{"formula": "ScZn4Ga2", "sg": "Cmmm", "xc": "r2SCAN", "interband part of Im ε(ω) at a photon energy of 0.5 eV": 43, "interband part of Im ε(ω) at a photon energy of 0.75 eV": 39, "interband part of Im ε(ω) at a photon energy of 1 eV": 34, "interband part of Im ε(ω) at a photon energy of 1.25 eV": 39, "interband part of Im ε(ω) at a photon energy of 1.5 eV": 32, "interband part of Im ε(ω) at a photon energy of 2 eV": 29}
{"formula": "rhombohedral MgAu4Zn2In", "sg": "R-3m", "xc": "r2SCAN", "interband part of Im ε(ω) at a photon energy of 0.5 eV": 72, "interband part of Im ε(ω) at a photon energy of 0.75 eV": 34, "interband part of Im ε(ω) at a photon energy of 1 eV": 32, "interband part of Im ε(ω) at a photon energy of 1.25 eV": 30, "interband part of Im ε(ω) at a photon energy of 1.5 eV": 26, "interband part of Im ε(ω) at a photon energy of 2 eV": 21}
{"formula": "MoRh5Zn4", "sg": "P4/mmm", "xc": "r2SCAN", "interband part of Im ε(ω) at a photon energy of 0.5 eV": 78, "interband part of Im ε(ω) at a photon energy of 0.75 eV": 41, "interband part of Im ε(ω) at a photon energy of 1 eV": 27, "interband part of Im ε(ω) at a photon energy of 1.25 eV": 20, "interband part of Im ε(ω) at a photon energy of 1.5 eV": 22, "interband part of Im ε(ω) at a photon energy of 2 eV": 20}
{"formula": "Y4RhCu3", "sg": "Pmm2", "xc": "r2SCAN", "interband part of Im ε(ω) at a photon energy of 3 eV": 9.0, "interband part of Im ε(ω) at a photon energy of 5 eV": 5.2}
{"formula": "tetragonal YCuGa5", "sg": "P4/mmm", "xc": "r2SCAN", "interband part of Im ε(ω) at a photon energy of 3 eV": 14, "interband part of Im ε(ω) at a photon energy of 5 eV": 6.4}
{"formula": "cubic CeRh3", "sg": "Pm-3m", "xc": "r2SCAN", "interband part of Im ε(ω) at a photon energy of 0.5 eV": 16, "interband part of Im ε(ω) at a photon energy of 0.75 eV": 42, "interband part of Im ε(ω) at a photon energy of 1 eV": 38, "interband part of Im ε(ω) at a photon energy of 1.25 eV": 37, "interband part of Im ε(ω) at a photon energy of 1.5 eV": 55, "interband part of Im ε(ω) at a photon energy of 2 eV": 18}
{"formula": "Nb2Ru3Al", "sg": "Cmmm", "xc": "r2SCAN", "interband part of Im ε(ω) at a photon energy of 3 eV": 30, "interband part of Im ε(ω) at a photon energy of 5 eV": 14}
{"formula": "hexagonal La5Sn3I", "sg": "P63/mcm", "xc": "r2SCAN", "interband part of Im ε(ω) at a photon energy of 3 eV": 10, "interband part of Im ε(ω) at a photon energy of 5 eV": 7.5}
{"formula": "La2Ni4Ga3Sn", "sg": "P-4m2", "xc": "r2SCAN", "interband part of Im ε(ω) at a photon energy of 3 eV": 9.3, "interband part of Im ε(ω) at a photon energy of 5 eV": 6.7}
{"formula": "orthorhombic YbNiGa", "sg": "Pnma", "xc": "r2SCAN", "interband part of Im ε(ω) at a photon energy of 0.5 eV": 88, "interband part of Im ε(ω) at a photon energy of 0.75 eV": 68, "interband part of Im ε(ω) at a photon energy of 1 eV": 39, "interband part of Im ε(ω) at a photon energy of 1.25 eV": 28, "interband part of Im ε(ω) at a photon energy of 1.5 eV": 20, "interband part of Im ε(ω) at a photon energy of 2 eV": 17}
{"formula": "orthorhombic YGaAl2", "sg": "Cmcm", "xc": "r2SCAN", "interband part of Im ε(ω) at a photon energy of 3 eV": 19, "interband part of Im ε(ω) at a photon energy of 5 eV": 7.6}
{"formula": "ScMg14Zn", "sg": "P4/mmm", "xc": "r2SCAN", "interband part of Im ε(ω) at a photon energy of 0.5 eV": 209, "interband part of Im ε(ω) at a photon energy of 0.75 eV": 116, "interband part of Im ε(ω) at a photon energy of 1 eV": 71, "interband part of Im ε(ω) at a photon energy of 1.25 eV": 48, "interband part of Im ε(ω) at a photon energy of 1.5 eV": 31, "interband part of Im ε(ω) at a photon energy of 2 eV": 14}
{"formula": "tetragonal Ba2AgGa7", "sg": "P-4m2", "xc": "r2SCAN", "interband part of Im ε(ω) at a photon energy of 0.5 eV": 63, "interband part of Im ε(ω) at a photon energy of 0.75 eV": 42, "interband part of Im ε(ω) at a photon energy of 1 eV": 27, "interband part of Im ε(ω) at a photon energy of 1.25 eV": 22, "interband part of Im ε(ω) at a photon energy of 1.5 eV": 22, "interband part of Im ε(ω) at a photon energy of 2 eV": 26}
{"formula": "HfTcRhSn", "sg": "F-43m", "xc": "r2SCAN", "interband part of Im ε(ω) at a photon energy of 3 eV": 16, "interband part of Im ε(ω) at a photon energy of 5 eV": 15}
{"formula": "Mg8In2Ga", "sg": "Immm", "xc": "r2SCAN", "interband part of Im ε(ω) at a photon energy of 3 eV": 8.5, "interband part of Im ε(ω) at a photon energy of 5 eV": 1.2}
{"formula": "Nb3Zn2N", "sg": "P4132", "xc": "r2SCAN", "interband part of Im ε(ω) at a photon energy of 3 eV": 18, "interband part of Im ε(ω) at a photon energy of 5 eV": 9.9}